Relaxed structures from a DFT study of SiMe3(OMe) adsorbed on bare monoclinic HfO2(-111)

They can include metastable forms and reference structures, such as a clean host or a free molecule. Learned potentials proposed many of the starting structures, and made any amorphous part.

A slab (C4H12Hf36O73Si), relaxed in r2SCAN+rVV10 with the first 36 atoms held:
126
Lattice="11.8704 0 0 -4.9449 11.0328 0 0 0 30" pbc="T T F"
O 7.925 3.174 5
O 2.319 6.852 5
O -3.286 10.529 5
O 10.59 0.415 5.448
O 4.985 4.093 5.448
O -0.62 7.771 5.448
O 4.385 0.5 5.553
O -1.22 4.177 5.553
O 5.045 7.855 5.553
O 8.164 0.628 5.949
Hf 9.442 2.306 5.904
O 2.559 4.306 5.949
Hf 3.837 5.984 5.904
O -3.046 7.983 5.949
Hf -1.768 9.662 5.904
O 1.771 1.988 6.135
O 8.036 5.665 6.135
O 2.431 9.343 6.135
Hf 3.791 2.556 6.16
Hf -1.815 6.234 6.16
Hf 4.451 9.911 6.16
Hf 6.25 0.095 6.445
Hf 0.579 0.316 6.425
Hf 0.645 3.773 6.445
Hf 6.844 3.994 6.425
Hf 6.91 7.45 6.445
Hf 1.239 7.671 6.425
O 5.826 2.099 6.943
O 0.221 5.776 6.943
O 6.486 9.454 6.943
O -0.571 2.208 7.154
O 5.695 5.886 7.154
O 0.089 9.564 7.154
O 8.513 3.061 7.492
O 2.908 6.738 7.492
O -2.697 10.416 7.492
O 3.735 2.9 8.136
O -1.866 6.566 8.131
O 4.4 10.259 8.128
O 6.634 0.186 8.498
O 1.038 3.857 8.5
O 7.299 7.533 8.493
O 0.228 0.265 8.735
O 6.491 3.942 8.734
O 0.885 7.615 8.735
Hf -0.113 5.694 9.032
Hf 6.145 9.378 9.029
Hf 5.474 2.034 9.054
O 4.212 0.427 9.197
O -1.393 4.109 9.191
O 4.872 7.789 9.177
Hf -0.283 2.245 9.269
Hf 5.977 5.918 9.271
Hf 0.375 9.596 9.268
Hf 8.538 3.535 9.499
Hf 2.934 7.224 9.494
Hf -2.671 10.888 9.496
O 9.649 1.673 9.584
O 4.041 5.357 9.589
O -1.569 9.019 9.568
Hf 8.368 0.083 9.738
Hf -2.836 7.43 9.736
Hf 2.791 3.748 9.772
O 8.025 5.513 10.045
O 2.422 9.204 10.029
O 1.762 1.837 10.057
O 7.227 1.922 10.28
O 1.62 5.591 10.283
O -3.996 9.263 10.274
O -1.087 6.554 10.649
O 5.168 10.229 10.641
O 4.506 2.876 10.667
O -0.247 2.753 11.271
O 6.016 6.44 11.27
O 0.397 10.059 11.278
O 8.826 3.575 11.63
O 3.208 7.283 11.604
O -2.388 10.897 11.598
O 8.024 0.009 11.832
O -3.174 7.356 11.829
O 2.447 3.689 11.882
Hf 1.416 1.771 12.319
Hf 7.607 2.012 12.335
Hf 7.672 5.466 12.323
Hf 2.001 5.71 12.322
Hf 2.07 9.152 12.345
Hf -3.604 9.353 12.325
O 0.218 0.117 12.605
O 6.462 3.805 12.562
Hf -1.145 6.9 12.617
O 0.871 7.483 12.646
Hf 5.127 10.585 12.605
Hf 4.46 3.22 12.722
O 5.685 1.47 12.807
Hf -1.174 3.474 12.862
O 0.094 5.163 12.864
Hf 5.066 7.163 12.857
O 6.365 8.84 12.871
Hf -0.539 10.823 12.855
O 9.518 1.586 13.183
O 3.849 5.371 13.223
O -1.743 8.954 13.235
O 3.239 1.611 13.301
O -2.346 5.361 13.333
O 3.927 9.048 13.331
O 0.347 2.601 13.771
O 6.581 6.263 13.77
O 0.992 9.978 13.78
H 7.741 3.282 14.647
H 7.136 1.581 14.891
H 2.533 3.335 14.905
O 4.609 3.3 15.051
C 7.364 2.545 15.361
C 3.313 3.665 15.592
H 3.268 4.745 15.727
H 8.166 2.364 16.079
H 6.405 5.584 16.052
Si 5.85 3.213 16.21
H 3.153 3.151 16.541
C 6.144 4.915 16.877
H 5.006 1.052 17.068
H 5.266 5.314 17.389
C 5.334 1.992 17.519
H 6.969 4.911 17.595
H 6.196 1.766 18.152
H 4.541 2.355 18.174

A slab (C4H12Hf36O73Si), relaxed in r2SCAN+rVV10 with the first 36 atoms held:
126
Lattice="11.8704 0 0 -4.9449 11.0328 0 0 0 30" pbc="T T F"
O 7.925 3.174 5
O 2.319 6.852 5
O -3.286 10.529 5
O 10.59 0.415 5.448
O 4.985 4.093 5.448
O -0.62 7.771 5.448
O 4.385 0.5 5.553
O -1.22 4.177 5.553
O 5.045 7.855 5.553
O 8.164 0.628 5.949
Hf 9.442 2.306 5.904
O 2.559 4.306 5.949
Hf 3.837 5.984 5.904
O -3.046 7.983 5.949
Hf -1.768 9.662 5.904
O 1.771 1.988 6.135
O 8.036 5.665 6.135
O 2.431 9.343 6.135
Hf 3.791 2.556 6.16
Hf -1.815 6.234 6.16
Hf 4.451 9.911 6.16
Hf 6.25 0.095 6.445
Hf 0.579 0.316 6.425
Hf 0.645 3.773 6.445
Hf 6.844 3.994 6.425
Hf 6.91 7.45 6.445
Hf 1.239 7.671 6.425
O 5.826 2.099 6.943
O 0.221 5.776 6.943
O 6.486 9.454 6.943
O -0.571 2.208 7.154
O 5.695 5.886 7.154
O 0.089 9.564 7.154
O 8.513 3.061 7.492
O 2.908 6.738 7.492
O -2.697 10.416 7.492
O 3.736 2.903 8.137
O -1.865 6.57 8.13
O 4.4 10.259 8.128
O 6.634 0.187 8.497
O 1.039 3.857 8.501
O 7.299 7.535 8.493
O 0.228 0.267 8.735
O 6.491 3.943 8.736
O 0.885 7.616 8.736
Hf -0.111 5.695 9.031
Hf 6.146 9.379 9.03
Hf 5.471 2.034 9.053
O 4.208 0.428 9.184
O -1.393 4.11 9.185
O 4.871 7.79 9.174
Hf -0.283 2.247 9.27
Hf 5.978 5.919 9.271
Hf 0.374 9.599 9.267
Hf 8.54 3.538 9.498
Hf 2.935 7.224 9.494
Hf -2.671 10.891 9.497
O 9.648 1.674 9.585
O 4.044 5.355 9.594
O -1.566 9.022 9.576
Hf 8.369 0.083 9.735
Hf -2.836 7.432 9.735
Hf 2.793 3.746 9.775
O 8.027 5.517 10.042
O 2.42 9.204 10.028
O 1.76 1.839 10.059
O 7.224 1.921 10.278
O 1.622 5.591 10.281
O -3.996 9.266 10.273
O -1.09 6.551 10.646
O 5.169 10.229 10.643
O 4.506 2.861 10.675
O -0.252 2.756 11.275
O 6.021 6.45 11.268
O 0.409 10.099 11.272
O 8.833 3.579 11.625
O 3.213 7.286 11.603
O -2.388 10.902 11.598
O 8.029 0.012 11.828
O -3.171 7.363 11.828
O 2.447 3.692 11.885
Hf 1.415 1.776 12.32
Hf 7.602 2.016 12.322
Hf 7.676 5.468 12.319
Hf 2.002 5.713 12.319
Hf 2.075 9.154 12.335
Hf -3.605 9.359 12.323
O 6.463 3.81 12.538
O 0.214 0.123 12.602
Hf -1.144 6.906 12.612
O 0.87 7.488 12.617
Hf 5.125 10.587 12.608
Hf 4.465 3.233 12.734
O 5.711 1.484 12.894
Hf -1.177 3.483 12.868
O 0.097 5.169 12.871
Hf 5.073 7.163 12.86
O 6.365 8.847 12.876
Hf -0.536 10.827 12.858
O 9.491 1.597 13.207
O 3.849 5.373 13.219
O -1.739 8.964 13.23
O 3.246 1.612 13.294
O -2.341 5.37 13.326
O 3.927 9.052 13.329
O 0.344 2.603 13.771
O 6.586 6.261 13.766
O 0.987 9.957 13.773
H 2.538 3.454 14.797
H 7.883 2.449 14.896
O 4.61 3.34 15.031
H 7.503 4.205 15.051
C 7.471 3.23 15.543
C 3.289 3.587 15.574
H 5.818 0.437 15.691
H 3.248 4.603 15.968
Si 5.769 2.864 16.186
H 3.064 2.863 16.359
H 8.154 3.271 16.398
C 5.53 1.059 16.544
H 4.495 0.826 16.804
H 6.152 0.758 17.392
H 5.548 4.983 17.437
C 5.488 3.922 17.693
H 4.53 3.741 18.182
H 6.273 3.717 18.426

A slab (C4H12Hf36O73Si), relaxed in r2SCAN+rVV10 with the first 36 atoms held:
126
Lattice="11.8704 0 0 -4.9449 11.0328 0 0 0 30" pbc="T T F"
O 7.925 3.174 5
O 2.319 6.852 5
O -3.286 10.529 5
O 10.59 0.415 5.448
O 4.985 4.093 5.448
O -0.62 7.771 5.448
O 4.385 0.5 5.553
O -1.22 4.177 5.553
O 5.045 7.855 5.553
O 8.164 0.628 5.949
Hf 9.442 2.306 5.904
O 2.559 4.306 5.949
Hf 3.837 5.984 5.904
O -3.046 7.983 5.949
Hf -1.768 9.662 5.904
O 1.771 1.988 6.135
O 8.036 5.665 6.135
O 2.431 9.343 6.135
Hf 3.791 2.556 6.16
Hf -1.815 6.234 6.16
Hf 4.451 9.911 6.16
Hf 6.25 0.095 6.445
Hf 0.579 0.316 6.425
Hf 0.645 3.773 6.445
Hf 6.844 3.994 6.425
Hf 6.91 7.45 6.445
Hf 1.239 7.671 6.425
O 5.826 2.099 6.943
O 0.221 5.776 6.943
O 6.486 9.454 6.943
O -0.571 2.208 7.154
O 5.695 5.886 7.154
O 0.089 9.564 7.154
O 8.513 3.061 7.492
O 2.908 6.738 7.492
O -2.697 10.416 7.492
O 3.738 2.891 8.13
O -1.873 6.556 8.13
O 4.395 10.244 8.129
O 6.635 0.181 8.497
O 1.029 3.86 8.502
O 7.296 7.535 8.495
O 0.226 0.267 8.738
O 6.492 3.939 8.732
O 0.883 7.615 8.729
Hf 5.487 2.024 9.03
Hf -0.116 5.701 9.033
Hf 6.146 9.38 9.031
O 4.218 0.429 9.205
O -1.385 4.105 9.231
O 4.874 7.785 9.198
Hf -0.291 2.244 9.309
Hf 5.979 5.916 9.27
Hf 0.373 9.592 9.273
Hf 8.541 3.532 9.503
Hf 2.933 7.215 9.501
Hf -2.672 10.889 9.489
O 9.636 1.667 9.571
O 4.04 5.348 9.572
O -1.573 9.028 9.56
Hf 8.369 0.071 9.737
Hf 2.77 3.762 9.738
Hf -2.84 7.436 9.737
O 1.775 1.839 10.037
O 8.028 5.509 10.045
O 2.418 9.186 10.035
O 7.224 1.922 10.278
O 1.617 5.597 10.282
O -3.991 9.279 10.274
O 4.521 2.888 10.639
O -1.082 6.588 10.632
O 5.172 10.238 10.637
O -0.27 2.642 11.333
O 6.002 6.4 11.277
O 0.385 10.039 11.289
O 8.838 3.564 11.647
O 3.204 7.24 11.624
O -2.393 10.931 11.614
O 2.43 3.672 11.824
O -3.184 7.368 11.815
O 3.065 11.013 11.815
Hf 1.432 1.747 12.286
Hf 7.61 1.984 12.327
Hf 7.664 5.464 12.331
Hf 2 5.667 12.341
Hf -3.611 9.359 12.331
Hf 2.067 9.124 12.353
O 0.216 0.109 12.635
Hf 4.47 3.218 12.608
O 6.49 3.78 12.635
Hf -1.145 6.908 12.6
Hf 5.117 10.571 12.607
O 0.881 7.447 12.681
O 5.699 1.462 12.826
O 0.062 5.129 12.773
O 6.355 8.821 12.831
Hf -1.244 3.504 12.946
Hf 5.071 7.144 12.87
Hf -0.528 10.818 12.876
O 9.463 1.54 13.201
O 3.892 5.27 13.195
O -1.742 8.961 13.221
O 3.276 1.675 13.316
O -2.357 5.405 13.298
O 3.925 9.03 13.324
O 0.438 2.611 13.797
O 6.591 6.274 13.769
O 0.991 9.955 13.778
H 2.492 3.706 14.994
O -1.306 3.423 15.095
H 8.601 4.022 15.186
H 1.283 4.984 15.202
H 1.496 0.681 15.301
H 11.635 0.409 15.44
C 1.684 4.059 15.637
Si 0.262 2.817 15.73
C 9.358 3.589 15.844
C 0.606 0.963 15.872
H 9.013 2.624 16.218
H 2.1 4.322 16.61
H 9.511 4.273 16.676
H 0.728 0.63 16.903
C -0.216 3.126 17.565
H -0.432 4.173 17.799
H -1.049 2.522 17.937
H 0.66 2.847 18.16

A slab (C4H12Hf36O73Si), relaxed in r2SCAN+rVV10 with the first 36 atoms held:
126
Lattice="11.8704 0 0 -4.9449 11.0328 0 0 0 30" pbc="T T F"
O 7.925 3.174 5
O 2.319 6.852 5
O -3.286 10.529 5
O 10.59 0.415 5.448
O 4.985 4.093 5.448
O -0.62 7.771 5.448
O 4.385 0.5 5.553
O -1.22 4.177 5.553
O 5.045 7.855 5.553
O 8.164 0.628 5.949
Hf 9.442 2.306 5.904
O 2.559 4.306 5.949
Hf 3.837 5.984 5.904
O -3.046 7.983 5.949
Hf -1.768 9.662 5.904
O 1.771 1.988 6.135
O 8.036 5.665 6.135
O 2.431 9.343 6.135
Hf 3.791 2.556 6.16
Hf -1.815 6.234 6.16
Hf 4.451 9.911 6.16
Hf 6.25 0.095 6.445
Hf 0.579 0.316 6.425
Hf 0.645 3.773 6.445
Hf 6.844 3.994 6.425
Hf 6.91 7.45 6.445
Hf 1.239 7.671 6.425
O 5.826 2.099 6.943
O 0.221 5.776 6.943
O 6.486 9.454 6.943
O -0.571 2.208 7.154
O 5.695 5.886 7.154
O 0.089 9.564 7.154
O 8.513 3.061 7.492
O 2.908 6.738 7.492
O -2.697 10.416 7.492
O 3.734 2.899 8.137
O -1.866 6.566 8.131
O 4.399 10.258 8.128
O 6.633 0.186 8.498
O 1.037 3.857 8.5
O 7.299 7.533 8.493
O 0.228 0.265 8.735
O 6.491 3.942 8.734
O 0.885 7.615 8.735
Hf -0.113 5.694 9.032
Hf 6.145 9.378 9.029
Hf 5.473 2.034 9.054
O 4.212 0.427 9.197
O -1.394 4.109 9.191
O 4.872 7.789 9.178
Hf -0.283 2.245 9.269
Hf 5.977 5.918 9.271
Hf 0.375 9.596 9.268
Hf 8.538 3.535 9.499
Hf 2.934 7.223 9.494
Hf -2.671 10.888 9.496
O 9.649 1.673 9.583
O 4.041 5.357 9.588
O -1.569 9.019 9.568
Hf 8.367 0.082 9.738
Hf -2.836 7.429 9.736
Hf 2.79 3.748 9.772
O 8.025 5.513 10.046
O 2.422 9.204 10.029
O 1.762 1.837 10.057
O 7.226 1.922 10.281
O 1.62 5.591 10.283
O -3.996 9.262 10.274
O -1.087 6.554 10.649
O 5.168 10.23 10.642
O 4.506 2.876 10.667
O -0.247 2.752 11.272
O 6.015 6.438 11.271
O 0.397 10.058 11.278
O 8.826 3.575 11.63
O 3.208 7.283 11.604
O -2.388 10.896 11.598
O 8.024 0.009 11.833
O -3.174 7.356 11.83
O 2.447 3.689 11.882
Hf 1.415 1.77 12.319
Hf 7.607 2.011 12.335
Hf 7.672 5.465 12.324
Hf 2 5.709 12.322
Hf 2.07 9.151 12.345
Hf -3.605 9.352 12.325
O 0.218 0.116 12.606
O 6.462 3.804 12.566
Hf -1.145 6.899 12.617
O 0.871 7.482 12.646
Hf 5.127 10.584 12.605
Hf 4.459 3.219 12.722
O 5.684 1.469 12.807
Hf -1.174 3.473 12.862
O 0.093 5.163 12.864
Hf 5.066 7.162 12.857
O 6.364 8.84 12.87
Hf -0.54 10.822 12.855
O 9.517 1.586 13.184
O 3.848 5.37 13.223
O -1.743 8.953 13.235
O 3.238 1.61 13.301
O -2.347 5.36 13.333
O 3.927 9.047 13.331
O 0.347 2.601 13.771
O 6.582 6.264 13.77
O 0.992 9.978 13.78
H 7.735 3.263 14.652
H 7.122 1.563 14.893
H 2.529 3.336 14.902
O 4.605 3.296 15.052
C 7.354 2.525 15.364
C 3.308 3.662 15.592
H 3.265 4.742 15.728
H 8.155 2.34 16.083
H 6.414 5.568 16.052
Si 5.844 3.202 16.213
H 3.145 3.148 16.539
C 6.148 4.902 16.878
H 4.983 1.048 17.072
H 5.272 5.308 17.389
C 5.319 1.985 17.523
H 6.971 4.894 17.597
H 6.179 1.752 18.156
H 4.529 2.354 18.178

A slab (C4H12Hf36O73Si), relaxed in r2SCAN+rVV10 with the first 36 atoms held:
126
Lattice="11.8704 0 0 -4.9449 11.0328 0 0 0 30" pbc="T T F"
O 7.925 3.174 5
O 2.319 6.852 5
O -3.286 10.529 5
O 10.59 0.415 5.448
O 4.985 4.093 5.448
O -0.62 7.771 5.448
O 4.385 0.5 5.553
O -1.22 4.177 5.553
O 5.045 7.855 5.553
O 8.164 0.628 5.949
Hf 9.442 2.306 5.904
O 2.559 4.306 5.949
Hf 3.837 5.984 5.904
O -3.046 7.983 5.949
Hf -1.768 9.662 5.904
O 1.771 1.988 6.135
O 8.036 5.665 6.135
O 2.431 9.343 6.135
Hf 3.791 2.556 6.16
Hf -1.815 6.234 6.16
Hf 4.451 9.911 6.16
Hf 6.25 0.095 6.445
Hf 0.579 0.316 6.425
Hf 0.645 3.773 6.445
Hf 6.844 3.994 6.425
Hf 6.91 7.45 6.445
Hf 1.239 7.671 6.425
O 5.826 2.099 6.943
O 0.221 5.776 6.943
O 6.486 9.454 6.943
O -0.571 2.208 7.154
O 5.695 5.886 7.154
O 0.089 9.564 7.154
O 8.513 3.061 7.492
O 2.908 6.738 7.492
O -2.697 10.416 7.492
O 3.737 2.89 8.129
O -1.868 6.574 8.13
O 4.397 10.25 8.133
O 6.639 0.182 8.498
O 1.031 3.858 8.495
O 7.296 7.538 8.498
O 0.225 0.262 8.735
O 6.491 3.939 8.732
O 0.885 7.621 8.733
Hf 5.489 2.021 9.03
Hf -0.12 5.702 9.03
Hf 6.144 9.381 9.039
O 4.214 0.43 9.197
O -1.392 4.108 9.189
O 4.874 7.786 9.196
Hf -0.288 2.239 9.272
Hf 5.978 5.916 9.27
Hf 0.374 9.599 9.282
Hf 8.54 3.539 9.499
Hf 2.932 7.22 9.499
Hf -2.67 10.891 9.501
O 9.645 1.671 9.582
O 4.036 5.349 9.572
O -1.565 9.025 9.582
Hf 8.376 0.074 9.75
Hf 2.767 3.758 9.735
Hf -2.841 7.433 9.742
O 1.763 1.836 10.042
O 8.029 5.516 10.039
O 2.418 9.196 10.048
O 7.222 1.916 10.281
O 1.614 5.6 10.273
O -3.985 9.274 10.281
O 4.52 2.888 10.635
O -1.093 6.556 10.643
O 5.168 10.233 10.651
O -0.252 2.741 11.276
O 6.004 6.388 11.275
O 0.402 10.092 11.293
O 8.827 3.576 11.618
O 3.222 7.245 11.614
O -2.381 10.927 11.626
O 8.039 0.003 11.845
O 2.426 3.687 11.819
O -3.187 7.356 11.833
Hf 1.416 1.779 12.326
Hf 7.608 2.007 12.332
Hf 7.679 5.462 12.342
Hf 2.003 5.682 12.324
Hf -3.593 9.364 12.333
Hf 2.066 9.144 12.354
O 0.211 0.115 12.568
Hf 4.47 3.231 12.599
O 6.487 3.794 12.628
Hf -1.139 6.902 12.61
O 0.88 7.469 12.626
Hf 5.124 10.577 12.636
O 6.354 8.823 12.811
O 5.702 1.48 12.858
Hf -1.189 3.475 12.864
O 0.098 5.15 12.854
Hf 5.071 7.15 12.854
Hf -0.538 10.825 12.894
O 9.473 1.619 13.226
O 3.863 5.279 13.225
O -1.697 8.934 13.176
O 3.276 1.706 13.288
O -2.337 5.363 13.329
O 3.926 9.024 13.332
O 0.322 2.578 13.773
O 6.583 6.275 13.769
O 0.992 9.956 13.787
H 7.856 8.046 14.77
H 11.255 0.535 14.968
H 5.631 9.897 15.145
C 6.163 10.717 15.644
O -2.81 11.021 15.573
H 1.648 2.013 15.713
H 3.372 1.612 15.776
C -3.687 8.35 15.768
H -2.622 8.133 15.868
C 2.381 1.3 16.098
Si -4.029 10.111 16.256
H 7.636 7.68 16.438
H 10.46 0.026 16.453
H 2.357 1.288 17.191
C -3.975 10.251 18.116
H 0.695 0.213 18.473
H -2.985 10.009 18.51
H 7.184 9.544 18.55
